Formula & Symmetry & expt. & Theory & Result \\
\hline
Ag₂SiS₃ & Cmc2₁, no. 36 & Ag2SiS3 (monoclinic, P21/c): density = 4.3988 g/cm³ (calculated from X-ray cell) & r2SCAN meta-GGA & density ρ 4.42 g/cm^3; energy relative to competing phases 12 meV/atom; cohesive energy E_c 3.67 eV per atom \\
intermetallic Fe₅CoGa₂ & R3m, no. 160 & - & r2SCAN meta-GGA & density ρ 8.29 g/cm^3; energy relative to competing phases 61 meV/atom; cohesive energy E_c 4.31 eV per atom; density of states at the Fermi energy 0.67 per eV per atom \\
hafnium copper silicide (HfCuSi₂) & P4/nmm, no. 129 & - & r2SCAN meta-GGA & density ρ 8.22 g/cm^3; energy relative to competing phases 8 meV/atom; cohesive energy E_c 5.37 eV per atom; density of states at the Fermi energy 0.34 per eV per atom \\
intermetallic Mn₅Co₃ & Cmmm, no. 65 & - & r2SCAN meta-GGA & density ρ 7.66 g/cm^3; energy relative to competing phases 53 meV/atom; cohesive energy E_c 3.95 eV per atom; density of states at the Fermi energy 0.25 per eV per atom \\
intermetallic La₁₆Al₁₃ & P-62m, no. 189 & - & r2SCAN meta-GGA & density ρ 5.21 g/cm^3; energy relative to competing phases 5 meV/atom; cohesive energy E_c 4.20 eV per atom; density of states at the Fermi energy 0.71 per eV per atom \\
sodium ruthenium oxide (Na₄RuO₄) & P-1, no. 2 & - & r2SCAN meta-GGA & density ρ 3.38 g/cm^3; energy relative to competing phases 88 meV/atom; cohesive energy E_c 3.85 eV per atom \\
CrGeO₄ & I4₁md, no. 109 & - & r2SCAN+U & density ρ 5.56 g/cm^3; energy relative to competing phases 23 meV/atom; density of states at the Fermi energy 0.04 per eV per atom \\
lithium cerium arsenide (Li₂CeAs₂) & P-3m1, no. 164 & - & r2SCAN meta-GGA & density ρ 4.68 g/cm^3; energy relative to competing phases 12 meV/atom; cohesive energy E_c 3.72 eV per atom \\